Calculated properties

bridgmanite (MgSiO3) [Pnma], In substituting for Mg, 1 in 8
functional: HSE06
calculated widest gap near the Fermi level: 5.097 eV
calculated gap between filled and empty levels: 1.071 eV
net spin moment of the cell: 1 μB
largest spin moment on one atom: 0.284 μB
experiment: undoped MgSiO3 (enstatite, Pbca): band gap = 8.8 eV (300 K, normal-incidence specular reflectance)

triclinic NbS2F2 [#2], two-dimensional crystal, 2-layer slab
functional: rVV10
calculated smallest direct gap: 1.592 eV

tetragonal Cs5AuBr4 (110) surface [#139], thickness t = 14.4 Å
functional: HSE12
ionization energy: 5.02 eV

orthorhombic TiNbO4 (100) surface [#51], thickness t = 5.8 Å
functional: HSE06
largest spin moment on one atom: 0.307 μB